First-principles data

r²SCAN+rVV10//rev-vdW-DF2 gives the reaction Ru(chd)(CO)3* → Ru(CO)3* + chd* on Ru(0001) precovered with 1.3 chd per nm² (1.59 nm² cell, chd: 1,3-cyclohexadiene) (remark: the same calculation in rev-vdW-DF2 missed its lab check on clean surfaces' barriers; the search may have missed a lower arrangement of the layer) an activation barrier from the adsorbed reactant of 1.33 eV and an energy of the transition state relative to the gas-phase reactant of -3.02 eV.
rev-vdW-DF2 gives the reaction Mo(C2H5)Cp2Cl* → MoCp2Cl* + C2H5* on Mo(110) (remark: this method missed its lab check; a lower path, on which other bonds change too, may exist) an activation barrier from the adsorbed reactant of 0.84 eV.